Calculated properties

Compound & Symmetry & System & Method & Remark & Result \\
\hline
ZrPtS$_{2}$Se$_{2}$ & - & two-dimensional structure, biaxial in-plane strain ε = -0.75% & HSE06@PBE & doubtful & electron affinity 4.57 eV \\
LaAlLu$_{2}$O$_{6}$ & Amm2 & - & PBE & doubtful & hole mass (harmonic mean over directions) 2.563 m_e \\